First-principles data

Q: What does r2SCAN meta-GGA give for ordered Nb$_{2}$W$_{0.5}$Mo$_{2.5}$ in P4/mmm?
A: The abs. cross section per particle volume (small sphere in water, 400–700 nm) is 11 μm²/μm³ and the abs. cross section per particle volume (small sphere in water, 700–1350 nm) is 3.8 μm²/μm³.

Q: What does HSE06 hybrid DFT give for K2CeNb5O15 in P4/mbm?
A: The theoretical bandgap energy is 2.0 eV.

Task: estimate the r2SCAN meta-GGA result for Sc$_{2}$NbRu$_{3}$ in Cmmm.
Answer: elastic stiffness constant C$_{44}$ 73.7 GPa, elastic stiffness constant C$_{55}$ 72.4 GPa and elastic stiffness constant C$_{66}$ 126 GPa

Q: What does r2SCAN meta-GGA give for Ni$_{5}$ZnGa$_{2}$ in Cmmm?
A: The color coordinate L* is 82, the redness (a*) is 0.00, the CIELAB yellow-blue coordinate b* is 11 and the metric chroma C*$_{ab}$ is 11.

Task: estimate the r2SCAN+rVV10 result for Rb$_{2}$PbMgCl$_{6}$ in Fm$\bar{3}$m.
Answer: theoretical SOC-corrected minimum direct gap 4.14 eV

Task: estimate the r2SCAN+SOC result for Na$_{4}$MoO$_{5}$ in P$\bar{1}$.
Answer: spin splitting of the valence band 0.00 meV, α (VB spin splitting) 0.00 eV Å, CB spin splitting 0.00 meV and spin-splitting strength α in the conduction band 0.00 eV Å

Task: estimate the r2SCAN meta-GGA result for Sr$_{8}$Ag$_{3}$Au$_{2}$ in Cmmm.
Answer: ω$_{p}$ 2.58 eV, square root of the mean-square Fermi velocity 3.28 ×10⁵ m/s, ρλ 27.2 ×10⁻¹⁶ Ω m², smallest principal plasma frequency 2.02 eV, max. plasma freq. 3.11 eV and electrical resistivity times electron mean free path (ρ·λ) for transport along the best axis 19.1 ×10⁻¹⁶ Ω m²

Q: What does r2SCAN meta-GGA give for FeSn in C2/m?
A: The density of states at the Fermi level is 0.48 per eV per atom.

Task: estimate the r2SCAN meta-GGA result for LaCu$_{6}$Al$_{5}$ in Fddd.
Answer: theoretical bandgap energy 0.0 eV

Task: estimate the r2SCAN meta-GGA result for Au$_{2}$ZnSb in C2/m.
Answer: volume per atom 20 Å³/atom

Q: What does HSE06 hybrid DFT give for LaSnOS$_{2}$ in P4/nmm?
A: The theoretical band-gap energy (incl. SOC) is 0.00 eV.

Q: What does r2SCAN meta-GGA give for RhIrCuGa in F$\bar{4}$3m?
A: The Rh 4d PDOS at E$_{F}$ (states/eV/Rh atom) is 1.11, the Ir 5d PDOS at E$_{F}$ (states/eV/Ir atom) is 1.22, the Cu 3d PDOS at E$_{F}$ (states/eV/Cu atom) is 0.68, the Ga 4s PDOS at E$_{F}$ (states/eV/Ga atom) is 0.030 and the Ga 4p PDOS at E$_{F}$ (states/eV/Ga atom) is 0.13.